{"formula": "OH-terminated amorphous HfO₂ (6.7 OH nm⁻²)", "case": "reaction Hf(NMe2)4 → HfC8H24N4(H)* (in which the surface's O-H bond parts, with what it took from the surface in brackets; Hf(NMe2)4 = tetrakis(dimethylamido)hafnium) at a full inhibitor layer of imidazole (bound by imidazole + OH* → C3H3N2* + H2O; 3.3 per nm²), surface cell area 1.19 nm²", "xc": "optB88-vdW//r2SCAN+rVV10", "remark": "not checked against measurements; from a constrained structure, not a true saddle; one patch of a glass that a learned potential made; the true top may be higher", "E_TS − E(separated reactants) [eV]": -1.39}